With DFT (r2SCAN), we obtain for CuZnO(AsO4) (space group Pnnm) an effective mass of electrons of 7.40 m_0. Calculations on CsTiVBr6 (space group #5) with r2SCAN+U+rVV10 yield an effective mass of electrons of 30.00 m_0. Calculations on Ca2ZnBiAs (space group #11) with r2SCAN+rVV10 yield an effective mass of electrons of 0.65 m_0. Calculations on C24H18N6 (space group #2) with r2SCAN+rVV10 yield an effective mass of electrons of 0.90 m_0. Calculations on K3AuSe2 (space group #167) with r2SCAN+rVV10 yield an effective mass of electrons of 0.42 m_0. Calculations on Ba2HgTeO6 (space group C2/m) with DFT (r2SCAN) yield an effective mass of electrons of 0.54 m_0. Calculations on Rb2Sr(CO3)2 (space group R-3m) with DFT (r2SCAN) yield an effective mass of electrons of 0.66 m_0. With DFT (r2SCAN), we obtain for LiRaPO4 (space group P31c) an effective mass of electrons of 0.49 m_0. With r2SCAN+rVV10, we obtain for Cs2RbPb2Cl7 (space group #139) an effective mass of electrons of 0.43 m_0. With DFT (r2SCAN), we obtain for BaB4S7 (space group #31) an effective mass of electrons of 0.68 m_0. With DFT (r2SCAN), we obtain for FrCuZrS3 (space group #63) an effective mass of electrons of 0.91 m_0. With r2SCAN+rVV10, we obtain for RbTl2AuO2 (space group #58) an effective mass of electrons of 0.60 m_0.